Calculated properties

With DFT (PBEsol), we obtain for a neutral S-site vacancy (VS) in Zr4C2SbS (space group P-6m2, #187) (32-atom cell, from the pure elements) a formation energy E_f of 4.4 eV.
With DFT (PBEsol), we obtain for a (100)-oriented ordered Na0.8Li0.2I surface (space group Immm, #71) (4.4 Å film) a calculated min. direct gap of 3.597 eV.